Simulation summary

formula  space group  functional  calculated blueshift of the absorption onset from the bandgap [eV]  lowest photon energy with direct absorption coefficient α_dir ≥ 10 μm⁻¹ [eV]  direct contribution to the absorption coefficient at 589 nm [per μm]  ideal PCE at 0.5 μm absorber thickness (direct transitions only) [%]
Tl2MnBr4Cl2  #139  r2SCAN+U+rVV10 shifted to the HSE06 gap  0.33  1.89  28  23.6
RbIrO4  #15  r2SCAN shifted to the HSE06 gap  0.14  3.08  2.4  16.8
ordered Mg0.25Hg0.25Zn0.5Se  #121  r2SCAN+rVV10 shifted to the HSE06 gap  0.04  3.14  2.1  21.6
RaFeO2Br  #63  r2SCAN+U shifted to the HSE06 gap  1.46  3.58  0.13  5.6